Calculated properties

compound & symmetry & method & result \\
\hline
Na7Fe2O2Cl9 & C2/m & r2SCAN+U & crystallographic density D$_x$ 2.34 g/cm³; decomposition energy (negative if stable) 64 meV atom⁻¹ \\
orthorhombic Al$_2$BaO$_4$ & #44 & DFT-r2SCAN & shear modulus G 49.7 GPa; Young's modulus E 125 GPa \\
α-CrF$_4$ & #136 & DFT-r2SCAN & largest atom-resolved magnetic moment 1.52 μ_B; saturation magnetization 0.00 T; min(E$_{non}$-FM) − E$_{FM}$ -17 meV per magnetic atom \\
Sr2RhNbO6 & P21/c & DFT-r2SCAN & V/N 12.5 A^3/atom \\